First-principles data

Q: What does r2SCAN give for Hf at the Σ5 (001) twist grain boundary in bcc Mo (substituting for Mo 3.4 Å from the boundary plane, one solute atom per 0.99 nm²) (remark: this method missed its lab check)?
A: The segregation energy from a substitutional site in bulk Mo (negative if bound) is 0.13 eV.